Computed values

LAK run on cubic AuInSn (#216) (remark: doubtful) finished: density of states within about 0.4 eV of the Fermi level = 0.273 states/eV per atom
PBEsol run on hexagonal TiNbCo6 (#187), neutral cobalt vacancy defect (site 1 of 2), supercell of 24 atoms (remark: doubtful: the average over energy may be far from the value at the Fermi level itself, and can even change the other way) finished: density of states within about 0.4 eV of the Fermi level = 1.420 states/eV per atom